First-principles data

crystal; symmetry; system; method; remark; result
monoclinic HfO2; P21/c; Nb on Hf's site next to a vacancy of O, in its lowest form at each charge; HSE06; "the supercell may bias an open shell's anisotropy; not checked against measurements"; "strain derivative of the formation energy in charge state 0 under tensile biaxial strain in the (001) plane 42 meV/%; dE_f/dε (uniaxial stress ∥ [100], tensile ε > 0, q = 0) 11 meV/%"
cassiterite (SnO2); -; Cr atom occupying a Sn lattice site, ground-state configuration in each charge state; HSE06; "the supercell may bias an open shell's anisotropy; not checked against measurements"; "gradient of formation energy against tensile biaxial strain, (001) plane, charge -1, p-type limit (E_F at VBM) 44 meV/%; first derivative of the defect formation energy with respect to tensile strain, [100] uniaxial stress, q = -1, Fermi level pinned at the top of the valence band 9 meV/%"
monoclinic Ga2O3; -; Fe atom occupying a Ga lattice site neighboring a Cl atom occupying an O lattice site, ground-state configuration in each charge state; r²SCAN; "the supercell may bias an open shell's anisotropy; not checked against measurements"; "gradient of formation energy against tensile biaxial strain, (001) plane, charge +1, p-type limit (E_F at VBM) -129 meV/%; first derivative of the defect formation energy with respect to tensile strain, [100] uniaxial stress, q = +1, Fermi level pinned at the top of the valence band -15 meV/%"
cubic In2O3; -; Sn atom occupying an In lattice site neighboring a N atom occupying an O lattice site, ground-state configuration in each charge state; HSE06; "the supercell may bias an open shell's anisotropy; not checked against measurements"; "biaxial strain coefficient of the defect formation energy ((001) plane, tensile positive), lowest value over all orientations, charge state +1, Fermi energy at the valence-band edge -21 meV/%; biaxial strain coefficient of the defect formation energy ((001) plane, tensile positive), highest value over all orientations, charge state +1, Fermi energy at the valence-band edge 26 meV/%; minimum ∂E_form/∂ε over orientations, uniaxial tension along [110] with lateral relaxation, charge state +1, Fermi level at E_v -13 meV/%; upper limit over orientations of the formation energy vs. tensile strain slope, uniaxial stress along [110], charge +1, Fermi energy at the valence band edge 19 meV/%"
sapphire (Al2O3); -; Ga atom occupying an Al lattice site neighboring a C atom occupying an Al lattice site, ground-state configuration in each charge state; r²SCAN; "the supercell may bias an open shell's anisotropy; not checked against measurements"; "gradient of formation energy against tensile biaxial strain, (001) plane, charge +2, p-type limit (E_F at VBM) 112 meV/%; minimum ∂E_form/∂ε over orientations, uniaxial tension along [100] with lateral relaxation, charge state +2, Fermi level at E_v 28 meV/%; upper limit over orientations of the formation energy vs. tensile strain slope, uniaxial stress along [100], charge +2, Fermi energy at the valence band edge 53 meV/%"
α-quartz SiO2; -; Ga atom occupying a Si lattice site neighboring a C atom occupying an O lattice site, ground-state configuration in each charge state; HSE06; "the supercell may bias an open shell's anisotropy; not checked against measurements"; "strain derivative of the formation energy in charge state 0 under tensile biaxial strain in the (001) plane 131 meV/%; strain derivative of the defect formation energy for uniaxial stress along [100] (tensile strain positive), charge state 0, minimum over defect orientations -22 meV/%; maximum ∂E_form/∂ε over orientations, uniaxial tension along [100] with lateral relaxation, charge state 0 162 meV/%"
ordered Hf0.5Zr0.5O2; Pc, monoclinic; vacancy on the O sublattice neighboring a W atom occupying a Hf lattice site, ordered alloy, ground-state structure in each charge state; HSE06; "the supercell may bias an open shell's anisotropy; not checked against measurements"; "gradient of formation energy against tensile biaxial strain, (001) plane, charge +3, p-type limit (E_F at VBM) -34 meV/%; first derivative of the defect formation energy with respect to tensile strain, [100] uniaxial stress, q = +3, Fermi level pinned at the top of the valence band -71 meV/%"